First-principles data

compound	case	functional	net restoring force F acting on the recoiling CH3 at 6.97 fs [eV/Å]	net restoring force F acting on the recoiling CH3 at 16.66 fs [eV/Å]	net restoring force F acting on the recoiling CH3 at 28.66 fs [eV/Å]	net restoring force F acting on the recoiling CH3 at 48.16 fs [eV/Å]
α-cristobalite SiO2(101) with 4.9 Si-CH3 per nm²	recoil ejection of CH3 from the surface, kick along the outward normal to the group CH3 as a whole, which has 1 C-Si bond to the surface and whose C lies 0.70 Å below the highest atom, 1.63 nm² cell at 0 K, one trajectory after a recoil of 4.817 eV	r²SCAN molecular dynamics	3.50	2.88	1.32	0.53